DFT results

r2SCAN+rVV10 gives Rb4PdSbCl12 in P4/mmm a N(EF) including spin-orbit coupling of 0.23 per eV per atom.

r²SCAN gives Zr3TiCo3 in C2/m a magnetic moment of 0.00 μB/atom.

r²SCAN predicts that CaPtGa in P63/mmc has a Ca 3d PDOS at EF (states/eV/Ca atom) of 0.38, a Pt 5d PDOS at EF (states/eV/Pt atom) of 0.28, a Ga 4s PDOS at EF (states/eV/Ga atom) of 0.069 and a Ga 4p PDOS at EF (states/eV/Ga atom) of 0.90.

r²SCAN gives CaLaFe2Ge4 in P1 an average QTAIM charge of Ca of 1.41 e, an average QTAIM charge of La of 1.48 e, an average QTAIM charge of Fe of 0.03 e and an average QTAIM charge of Ge of -0.74 e.

r²SCAN predicts that Bi12GaO20 in I23 has a CIELAB lightness of 49, a CIELAB a* of -1, a b* of -5 and a CIELAB chroma C* of 5.

r2SCAN+rVV10 predicts that CsBaBiI6 in P312 has a first-neighbor distance r(Bi–I) of 3.09 Å, a first-neighbor distance r(Ba–I) of 3.43 Å and a first-neighbor distance r(Cs–I) of 3.77 Å.

r²SCAN predicts that CaYPd in I4mm has a D(EF) of 0.73 per eV per atom.

r2SCAN+rVV10 gives TaNb2S6 in C2/m a C11 of 55.8 GPa, a C12 of 17.6 GPa, a C13 of 49.3 GPa, a C22 of 168 GPa, a C23 of 22.8 GPa and a C33 of 80.0 GPa.

r²SCAN predicts that La3Cr2N6 in I4/mmm has a lanthanum 5d occupation number per atom of 1.4, a centre of gravity of the occupied La 5d states with respect to the Fermi energy of -3.22 eV, a lanthanum 4f occupation number per atom of 0.2, a centre of gravity of the occupied La 4f states with respect to the Fermi energy of -2.13 eV, a chromium 3d occupation number per atom of 4.2 and a centre of gravity of the occupied Cr 3d states with respect to the Fermi energy of -3.42 eV.

r²SCAN gives RbKHfO3 in C2/c an energy above the ground-state hull of 7 meV/atom, a crystal binding energy relative to isolated atoms of 5.45 eV/atom, a crystal density of 5.07 g/cm3 and an E_form (SOC) of -2.702 eV/atom.

HSE predicts that PuRhBi in Pnma has a theoretical energy gap of 0.00 eV.

HSE gives CuPuZrS4 in Imma a theoretical minimum direct band gap of 0.34 eV.